First-principles data

optB86b-vdW run on NbS8TaW2 (P-6m2) finished: density of electronic states g(E) within roughly 0.4 eV on either side of the Fermi level = 0.357 states/eV per atom
HSE run on AlPt2 (Pnma), Pd replacing Pt (site 2 of 2), x_Pd = 6.25% finished: density of electronic states g(E) within roughly 0.4 eV on either side of the Fermi level = 0.275 states/eV per atom
BEEF-vdW run on Sr2AgGa3Ge4 (P-4m2) finished: density of electronic states g(E) within roughly 0.4 eV on either side of the Fermi level = 0.331 states/eV per atom
rVV10 run on Ge2MnTe4 (R-3m), Bi replacing Mn, site fraction 1/4 finished: density of electronic states g(E) within roughly 0.4 eV on either side of the Fermi level = 0.417 states/eV per atom, spin polarisation in the vicinity of the Fermi level = 28.57 %, total spin moment per cell = 9.093 Bohr magnetons, largest single-site spin moment (m_max) = 3.418 Bohr magnetons
GGA-PBEsol run on FeCo3N4 (P-43m) finished: density of electronic states g(E) within roughly 0.4 eV on either side of the Fermi level = 0.652 states/eV per atom
EV93 run on Ba4IrSr5 (I4/mmm) finished: density of electronic states g(E) within roughly 0.4 eV on either side of the Fermi level = 1.165 states/eV per atom
r²SCAN run on Cu3Ga4GeSr2 (P-4m2), Si replacing Ga (site 1 of 3), x_Si = 12.5% finished: density of electronic states g(E) within roughly 0.4 eV on either side of the Fermi level = 0.370 states/eV per atom
HSEsol run on B2MnW2 (P4/mbm), neutral interstitial B, periodic cell with 30 atoms (remark: not the ground state) finished: density of electronic states g(E) within roughly 0.4 eV on either side of the Fermi level = 0.263 states/eV per atom, spin polarisation in the vicinity of the Fermi level = 7.66 %, total spin moment per cell = 17.43 Bohr magnetons, largest single-site spin moment (m_max) = 3.220 Bohr magnetons